At the r²SCAN + T-matrix level, In at the Ga position in zinc-blende GaSb [#216] (neutral charge state) (remark: not checked against measurements) shows a resonant phonon-scattering frequency of 1.4 THz.
At the DFT (LDA) level, Ga/V co-substituted ZrO₂ (monoclinic, P21/c) with cation fractions of 6.25% and 6.25%, respectively (cell and ions relaxed to zero stress, single Zr₂₈Ga₂V₂O₆₄ SQS cell) shows a mean static permittivity (at fixed strain) of 22.5, a lowest principal static permittivity (at fixed strain) of 17.0, a middle principal static permittivity (at fixed strain) of 25.2 and a highest principal static permittivity (at fixed strain) of 25.3.
At the DD-RSH-CAM level, C at the O position in hafnon (HfSiO₄) (remark: an unsure finite-size correction) shows a transition level above valence band (+6/+4) of 2.58 eV and a transition level below conduction band (+6/+4) of 6.29 eV.
At the optB88-vdW//rev-vdW-DF2 level, Ni(PF₃)₄(ads) on (Ni,Si)-terminated NiSi(111) with H preadsorbed at 2.6 nm⁻² (1.54 nm² surface supercell) (remark: the same calculation in rev-vdW-DF2 missed its lab check on clean surfaces) shows an adsorption energy (negative if bound) of -0.73 eV and a change in adsorption energy from the clean surface (positive if weaker) of 0.00 eV.